Simulation summary

Bi4S3O3 (Cc)
functional: r2SCAN meta-GGA
remark: doubtful: it includes the strain energy of another functional's geometry
energy relative to the composition-weighted average of Bi2O3 and Bi2S3 in their P31c forms: 36.80 meV atom⁻¹